Calculated properties

When rhombohedral Ga₂O₃ (0001) with a hexagonal LaGa₂ (0001) overlayer is calculated with r2SCAN+rVV10 (remark: this method failed a lab check: work of separation), the work of separation W_sep is 2.39 J/m^2.